Calculated properties

| compound | symmetry | system | functional | remark | ΔEf(q = 0) with the Fermi energy at the VBM [eV] | ΔEf(q = -1) with the Fermi energy at the VBM [eV] | defect formation energy E^f for a mid-gap Fermi level [eV] |
|---|---|---|---|---|---|---|---|
| 2H-WSe₂ | P6₃/mmc, no. 194 | Ag substitutional on W, under the most favourable growth conditions for the dopant, Δμ_Ag = -0.16 eV and Δμ_W = -1.74 eV relative to the elemental phases | r2SCAN+rVV10 with HSE06 band edges | a lower state may be missing; not checked against measurements | 3.79 | 4.48 | 3.73 |